DFT results

cubic indium sesquioxide, Fe_In, charge 0, spin 5/2, on the In site with 6 O at a mean 2.19 Å, about C2 symmetry, nucleus: O with 3 In at 2.12 to 2.19 Å and 1 Fe at 2.16 Å, 2.16 Å from the atom with the most spin, mean of 2 alike
functional: DD-PBE0 on HSE06 geometries
isotropic ¹⁷O HFCC: -7.19 MHz
uniaxial hyperfine constant b of the oxygen-17 nucleus (A∥ = a + 2b): -3.07 MHz
quadrupolar coupling constant χ of oxygen-17: 1.30 MHz
spin density integrated over the atom's Voronoi cell: 0.083 electrons

monoclinic zirconium oxide, Va_O-N_O pair, charge 0, spin 1/2, on the O site with 4 Zr at a mean 2.21 Å and the O site with 3 Zr at a mean 2.09 Å, about C1 symmetry, nucleus: O with 4 Zr at 2.17 to 2.29 Å, 6.12 Å from the atom with the most spin
functional: PBEsol on HSE06 geometries
isotropic ¹⁷O HFCC: -10.3 MHz
uniaxial hyperfine constant b of the oxygen-17 nucleus (A∥ = a + 2b): -1.10 MHz
quadrupolar coupling constant χ of oxygen-17: -0.86 MHz
spin density integrated over the atom's Voronoi cell: 0.009 electrons

quartz (silicon dioxide) [P3₂21, #154], Ptᵢ, charge -1, spin 1/2, about C1 symmetry, nucleus: O with 2 Si at 1.60 to 1.63 Å, 3.17 Å from the atom with the most spin
functional: hybrid DFT (HSE06)
remark: this charge is never the stable one
isotropic ¹⁷O HFCC: -13.6 MHz
uniaxial hyperfine constant b of the oxygen-17 nucleus (A∥ = a + 2b): -2.15 MHz
quadrupolar coupling constant χ of oxygen-17: -5.60 MHz
η_EFG: 0.21
spin density integrated over the atom's Voronoi cell: 0.020 electrons
integrated s spin density inside the atomic PAW sphere: 0.002 electrons

monoclinic hafnium dioxide, Hᵢ-Va_O pair, charge -2, spin 1/2, on the O site with 4 Hf at a mean 2.20 Å, about C1 symmetry, nucleus: O with 4 Hf at 2.11 to 2.27 Å, 2.27 Å from the atom with the most spin
functional: PBEsol on HSE06 geometries
isotropic ¹⁷O HFCC: -3.30 MHz
uniaxial hyperfine constant b of the oxygen-17 nucleus (A∥ = a + 2b): -2.66 MHz
spin density integrated over the atom's Voronoi cell: 0.035 electrons